DFT results

With r2SCAN meta-GGA, we obtain for HgI$_2$ (mercuric iodide) (I-43m) a ρ of 4.45 g/cc and a cohesive energy E$_c$ of 1.34 eV atom⁻¹. As measured, HgI2 (P42/nmc) has a cohesive energy of 1.31 eV per atom (heats of formation). As measured, HgI2 (α, tetragonal, red, P42/nmc) has a density of 6.36 g/cm³ (293 K).
With r2SCAN meta-GGA, we obtain for LiV$_3$S$_4$ (P-3m1) a ρ of 3.80 g/cc, a ΔE vs. competing phases of 8 meV atom⁻¹, a cohesive energy E$_c$ of 4.77 eV atom⁻¹ and a density of states at the Fermi energy of 0.39 per eV per atom.